First-principles data

| Compound | Symmetry | Functional | Electronic density of states near the Fermi level (within about 0.2 eV) [states/eV per atom] | Mean magnitude of the group velocity on the Fermi surface [10⁵ m/s] |
|---|---|---|---|---|
| TiCoPtGa | I-4m2, #119 | DFT (r2SCAN) | 0.288 | 2.612 |